* Zn2SnGeO6 (R3, #146), ε_biax = +3% in the (0001) plane: r2SCAN energy relative to the unstrained structure 23.51 meV atom⁻¹, avg. in-plane stress (+ = tension) 11.81 GPa
* In3GaAsSb3 (Pmm2), +1.6% uniaxial strain along [010], other dimensions held: PBEsol energy relative to the unstrained structure 1.749 meV atom⁻¹, uniaxial tensile stress (negative in compression) 1.196 GPa